Simulation summary

BaFeC [P4/nmm]
functional: r²SCAN+rVV10
atomic volume: 20.4 A^3/atom

Ni5GaAl4 [P4/mmm]
functional: r2SCAN meta-GGA
atomic volume: 11.8 A^3/atom

MnFeAlB2 [Amm2]
functional: r2SCAN meta-GGA
atomic volume: 9.2 A^3/atom

Mg2Ir5PtB2 [P4/mbm]
functional: r2SCAN meta-GGA
atomic volume: 13.4 A^3/atom

LiInTeS4 [Imma]
functional: r2SCAN meta-GGA
atomic volume: 22.9 A^3/atom

CaMg5Zn2 [Immm]
functional: r2SCAN meta-GGA
atomic volume: 22.3 A^3/atom

Sc6Ni2Rh [Immm]
functional: r2SCAN meta-GGA
atomic volume: 18.9 A^3/atom

V6RhGa [Pm-3]
functional: r2SCAN meta-GGA
atomic volume: 13.4 A^3/atom

SrFe2P4 [I4/mmm]
functional: r2SCAN meta-GGA
atomic volume: 16.6 A^3/atom

Pd6CuZn3 [P21/m]
functional: r2SCAN meta-GGA
atomic volume: 14.0 A^3/atom

IrB3 [P-6m2]
functional: r2SCAN meta-GGA
atomic volume: 8.5 A^3/atom

ScMnP [P-62m]
functional: r2SCAN meta-GGA
atomic volume: 15.4 A^3/atom

La3Ag4Sn2 [C2/m]
functional: r2SCAN meta-GGA
atomic volume: 26.4 A^3/atom

Ca2As2Te [I4/mmm]
functional: r²SCAN+rVV10
atomic volume: 25.3 A^3/atom

Rh5IrAl6 [Cmmm]
functional: r2SCAN meta-GGA
atomic volume: 13.2 A^3/atom

Mg3In2Se6 [R3]
functional: r²SCAN+rVV10
atomic volume: 27.7 A^3/atom

Tl2CaInCl5 [Cmc21]
functional: r²SCAN+rVV10
atomic volume: 32.6 A^3/atom

Ca9In4N [I4/m]
functional: r2SCAN meta-GGA
atomic volume: 29.7 A^3/atom

Rb3AgZn2F9 [P-3m1]
functional: r2SCAN meta-GGA
atomic volume: 14.7 A^3/atom

W2TeSe3 [P3m1]
functional: r²SCAN+rVV10
atomic volume: 21.8 A^3/atom

Y6BiTe5 [C2/m]
functional: r²SCAN+rVV10
atomic volume: 29.3 A^3/atom

PaZrI6 [P-31m]
functional: r²SCAN+rVV10
atomic volume: 41.2 A^3/atom

LaMgPt2Si2 [P-3m1]
functional: r2SCAN meta-GGA
atomic volume: 18.8 A^3/atom

Ba4MgRe2O12 [R3m]
functional: r2SCAN meta-GGA
atomic volume: 14.3 A^3/atom

C15H18N2O2S [P-1]
functional: r²SCAN+rVV10
atomic volume: 9.4 A^3/atom

MgTa2Ir3Sb3 [Cc]
functional: r2SCAN meta-GGA
atomic volume: 20.0 A^3/atom

La3InGa3 [C2/m]
functional: r2SCAN meta-GGA
atomic volume: 27.0 A^3/atom

Y3In3PaSe8 [R-3m]
functional: r²SCAN+rVV10
atomic volume: 30.0 A^3/atom

BiFePaO5 [C2/c]
functional: r²SCAN+U
atomic volume: 14.7 A^3/atom

La6CoPd3 [P21/c]
functional: r2SCAN meta-GGA
atomic volume: 29.4 A^3/atom

Ru4Zn2SnGe [P4/mmm]
functional: r2SCAN meta-GGA
atomic volume: 14.1 A^3/atom

Rb4CuCd3F12 [I4/mmm]
functional: r2SCAN meta-GGA
atomic volume: 16.3 A^3/atom